First-principles data

When GeAsTe (space group P-3m1, no. 164) is calculated with r2SCAN+D4, the density is 5.88 g/cm³ and the states at Fermi level is 0.044 per eV per atom. We ran r2SCAN+U on Sr2PbO4-type manganese orthogermanate and found that its computed least direct gap is 1.50 eV. We ran PBE on RbSbF6 (rubidium hexafluoroantimonate) (space group Fm-3m, no. 225) and found that its computed least direct gap is 5.31 eV. We ran r2SCAN+U on BaSr3NiO5 (space group R3m, no. 160) and found that its largest atomic moment is 1.70 μB, its magnetisation is 0.15 T and its lead of parallel spins over the best other order is 0.0 meV per magnetic atom. We ran r2SCAN on CaAlSi (space group I41md, no. 109) and found that its formation energy is -0.4 eV per atom. We ran PET-MAD, anharmonic (SCPH), static frequency at 300 K, on a structure that the potential relaxed and DFT didn't on AlBO3 (aluminum orthoborate) (space group P21/c, no. 14) (temperature: 300) and found that its static frequency of the lowest optical mode at Γ at 300 K by SCPH in a learned potential is 198 cm⁻¹. When LiOH·H2O (space group C2/m, no. 12) is calculated with r2SCAN+rVV10, the computed least direct gap is 5.65 eV. When Fr2AgBi (space group Cmcm, no. 63) is calculated with r2SCANh, the computed least direct gap is 1.07 eV and the density is 6.82 g/cm³. We ran r2SCAN+D4 on TeClF5 (tellurium chloride pentafluoride) (space group Pmn21, no. 31) and found that its density is 3.33 g/cm³. We ran r2SCAN on Mg2BeSe3 (space group Cmc21, no. 36) and found that its density is 3.56 g/cm³, its energy above competing phases is 30 meV/atom and its cohesive energy is 3.73 eV/atom. We ran r2SCAN+U+rVV10 on CrBrCl2 (space group C2/m) and found that its density is 3.55 g/cm³ and its energy above competing phases is 1 meV/atom. We ran r2SCAN on TiH (titanium monohydride) (space group C2/m, no. 12) and found that its formation energy is -0.4 eV per atom.